Computed values

| Crystal | Symmetry | System | Functional | Remark | Result |
|---|---|---|---|---|---|
| AlN | - | Ti dopant on an Al site complexed with a Zr dopant on an Al site, in its lowest form at each charge | HSE06 hybrid DFT | the spin is unsure; not checked against measurements | lowest principal elastic dipole moment at charge -1 and E_F = E_v (positive sign: defect expands the lattice) 1.7 eV; intermediate principal component of the defect elastic dipole in charge state -1, Fermi energy at the valence-band maximum, positive for a defect that expands the host 27.4 eV; largest elastic dipole eigenvalue at charge -1, Fermi energy at the valence-band maximum (positive if the lattice expands) 29.7 eV |
| amorphous indium gallium zinc oxide with an atomic ratio of In:Ga:Zn = 1:1:4 | - | Zn atom (bonded to 4 O at 1.95 to 2.05 Å) (the highest in coupling of 3 such), defect-free, quenched sample 5 | r2SCAN with semicore states | such values missed their lab check; a learned potential made the glass | nuclear quadrupole coupling constant C_Q of ⁶⁷Zn 18.9 MHz |
| amorphous InGaZnO4 with an amorphous Al2O3 overlayer | - | Ga atom (bonded to 4 O at 1.80 to 2.01 Å and 1 F at 2.04 Å; bonded to the added F; 5.3 Å into the amorphous InGaZnO4 from the interface) at an O vacancy with added F (charge +1; 6.3 Å into the amorphous InGaZnO4 from the interface) in a stack | r2SCAN ΔSCF on HSE06 geometries | atoms' shifts narrowly missed their lab check; one small model of the interface | defect-induced shift in the Ga 2p binding energy of the same atom 0.56 eV |
| monoclinic ZrO2 | P21/c | Cl dopant on an O site complexed with a Nb dopant on a Zr site, charge -1, spin 1/2, on the O site with 3 Zr at a mean 2.09 Å, about C1 symmetry, nucleus: Cl with 1 Nb at 2.39 Å, 2 Zr at 2.45 to 2.61 Å and 3 O at 2.64 to 2.72 Å, part of the defect, 2.39 Å from the atom with the most spin | HSE06 hybrid DFT | the isotropic part lacks core polarization; in a test radical the isotropic part was over 25% off the all-electron value | ³⁵Cl isotropic hyperfine coupling constant -0.85 MHz; anisotropic HFCC b for ³⁵Cl (A∥ = a_iso + 2b) -1.05 MHz |